First-principles data

r2SCAN on r2SCAN+rVV10 geometries gives a surface Mo atom (bonded to H and 10 Mo, and to C of the adsorbate; 0.2 Å above the adsorbate-free surface's top heavy atom) beside intact adsorbed InMe3 on bare Mo(110) (coverage 0.89 per nm²) (remark: partly dissociated, with a bond stretched by over 18%; at best metastable, as a reacted form is lower) an initial-state Bader charge of Mo (no core hole) of 0.29 e and a final-state Bader charge of Mo, including the core-hole charge of -0.17 e.